Simulation summary

[r²SCAN] cubic SiC (silicon carbide) (F-43m, cubic), Si-site Ta in the core of the 30° Si-core Shockley partial, Burgers vector 1/6⟨112⟩, line along ⟨110⟩, glide plane (111), core structure: glide set, with its core atoms paired along the line, one defect per 12.3 Å of line (remark: this method missed its lab check in Si): binding energy to the dislocation (positive if they attract, charge +1) = 0.71 eV
[dielectric-dependent r²SCAN hybrid on r²SCAN geometries] cubic InP (indium phosphide) (F-43m, cubic), substitutional C on the P site at the In-core 30° Shockley partial, Burgers vector 1/6⟨112⟩, line along ⟨110⟩, glide plane (111), core structure: glide set, with its core atoms paired along the line, one defect per 16.7 Å of line (remark: the same calculation in r2SCAN missed its lab check in Si; includes the potential of a charged line, which depends on the cell): binding energy to the dislocation (positive if they attract, Fermi level 65% of the way up the gap, charge +1 at the core and -1 in the bulk) = 0.42 eV
[HSE06 on r²SCAN geometries] cubic GaAs (gallium arsenide) (F-43m, cubic), As-site N in the core of the 90° As-core Shockley partial, Burgers vector 1/6⟨112⟩, line along ⟨110⟩, glide plane (111), core structure: glide set, with the double-period reconstruction, one defect per 16.0 Å of line (remark: the same calculation in r2SCAN missed its lab check in Si): binding energy to the dislocation (positive if they attract, charge 0) = 0.92 eV
[HSE06 on r²SCAN geometries] cubic Si (silicon) (Fd-3m, cubic), substitutional Zr on the Si site at the 90° Shockley partial dislocation, Burgers vector 1/6⟨112⟩, line along ⟨110⟩, glide plane (111), core structure: glide set, with the double-period reconstruction, one defect per 15.4 Å of line (remark: the same calculation in r2SCAN missed its lab check): binding energy to the dislocation (positive if they attract, charge 0) = 1.52 eV
[r²SCAN on PBEsol geometries] cubic Ta (tantalum) (Im-3m, cubic), Pd solute substituting for Ta at the edge dislocation with Burgers vector 1/2⟨111⟩, b = 1/2⟨111⟩, ξ ∥ ⟨112⟩, (110) glide plane, defect repeated periodically every 8.0 Å along the line (remark: this method missed its lab check): binding energy to the dislocation (positive if they attract) = 0.33 eV